WPtAg (space group P4/nmm), +1.2% biaxial strain in the (001) plane
functional: PET-OMat-S (machine-learned potential)
lowest optical-branch frequency at the BZ center (negative for an imaginary mode): 30.81 1/cm

Ir2ZnAl (space group P4/mmm)
functional: rev-vdW-DF2
DOS within ~0.2 eV of E_F: 0.223 states/eV per atom

Ti2Nb3Fe (space group R-3m)
functional: DFT-HSE06
DOS within ~0.4 eV of E_F: 0.519 states/eV per atom
maximum zone-centre vibrational frequency of the computational cell: 340.2 1/cm

B3PAsSb (space group Cm), under uniaxial strain of +1.6% in the [100] direction
functional: DFT-PBEsol
strain energy: 3.399 meV/atom
tension-positive uniaxial stress: 4.825 GPa

AgAuTe2 (space group C2/m)
functional: DFT (LDA)
heat of formation: -0.03 eV atom⁻¹

TaNb2C2 (space group C2/m)
functional: mBEEF
DOS within ~0.4 eV of E_F: 0.373 states/eV per atom

Rh2CoNi (space group C2/m)
functional: DFT-PBEsol
DOS within ~0.2 eV of E_F: 1.424 states/eV per atom
Fermi-surface average of v_F: 3.279 10⁵ m/s
degree of spin polarisation around E_F: -13.83 %
VRH shear modulus G: 132.2 GPa
modulus of elasticity (Hill average): 336.3 GPa
largest on-site spin moment: 1.825 μ_B

Sn2GeSSe5 (space group P3m1)
functional: r²SCAN+rVV10
remark: without LO-TO splitting
highest-frequency Γ mode without LO–TO splitting: 326 1/cm

Mo2Ru3Ni (space group P-6m2)
functional: DFT-HSE06
DOS within ~0.2 eV of E_F: 0.587 states/eV per atom
degree of spin polarisation around E_F: 1.36 %
largest on-site spin moment: 0.966 μ_B

VAl2 (space group Cmmm)
functional: DFT-PBEsol
compression modulus: 131 GPa

GaTaO4 (space group C2/m)
functional: DFT-HSE06
calculated direct gap E_g,dir: 6.152 eV

LaPbSOCl (space group Pm)
functional: SevenNet-0+D3(BJ) (machine-learned potential)
volume: 25.2 Å3/atom